Calculated properties

formula, space group, case, functional, remark, result
RuRh2In3, I4/mmm, -, r²SCAN, -, average volume per atom 16 Å³/atom
Sc3Te2S2, C2/m, -, PBEsol, -, E_form -1.6 eV/atom
TaAl2, Pnma, -, HSE06, -, calculated Eg 0.0 eV
NaRuO3, R-3c, -, mTASK, not the ground state; doubtful, largest atomic spin magnetic moment 1.760 μ_B
Ta4AlW5, P4/mmm, -2.4% biaxial strain in the (100) plane, EAM (force field), -, E_strain 18.75 meV/atom; mean in-plane stress (negative in compression) -7.338 GPa
V2Pd3Pt3, Fmmm, -, PBEsol, -, calculated Eg 0.0 eV
Ti4CoNi3Ge4, I-42m, -, r²SCAN, -, E_form -0.6 eV/atom
TaWMo2C4, P3m1, -, revTPSS, -, DOS near EF (about ±0.2 eV) 0.347 states/eV per atom
SrMgZnF6, P312, +0.5% biaxial strain in the (0001) plane, r²SCAN, -, E_strain 0.148 meV/atom; mean in-plane stress (negative in compression) 0.549 GPa
BaPdF5, Immm, +1% biaxial strain in the (001) plane, r²SCAN, -, average volume per atom 19 Å³/atom
NaScSSe, R3m, on the lattice of NaYSSe, PBEsol, -, calculated smallest valence-to-conduction band gap at the same k-point 2.065 eV
BiInAs2, R3m, -, RPA@r²SCAN, doubtful: it includes the strain energy of another functional's geometry, E_form 0.1 eV/atom